## Sn₃Pb₃S₄Se₂ (P-1), Au_Sn (next to 3 S and 3 Se), site fraction 1/9
PBEsol results
calculated HOMO-LUMO energy gap ΔEHL: 0.000 eV

## GdCsS₂ (P6₃/mmc), Bi_S, site fraction 1/16
DD-r2SCANH results
calculated HOMO-LUMO energy gap ΔEHL: 0.000 eV
largest atomic spin magnetic moment: 6.819 μ_B

## enargite-type copper selenophosphate, Ga_Cu (site 1 of 2), site fraction 1/12
r2SCAN results
calculated HOMO-LUMO energy gap ΔEHL: 0.000 eV

## ordered In₀.₅Ga₀.₅As (P-4m2), Ga_In⁰, 32-atom simulation cell
PBEsol results
calculated HOMO-LUMO energy gap ΔEHL: 0.000 eV